Simulation summary

RPBE predicts that the (1 0 0) face of Co2GaGe in P21 (remark: on (100), next to Co) has a DFT-RPBE H2 dissociation barrier relative to the adsorbed molecule of 0.28 eV, a transition-state energy ETS for dissociative adsorption of H2 with the RPBE functional of -0.17 eV and a RPBE energy of H2 fragments coadsorbed on neighboring sites of -0.19 eV.
RPBE gives the (101) surface of marcasite-type RuSb2 in Pnnm (remark: on (101), next to Ru) a DFT-RPBE H2 dissociation barrier relative to the adsorbed molecule of 0.05 eV and a RPBE energy of H2 fragments coadsorbed on neighboring sites of -0.36 eV.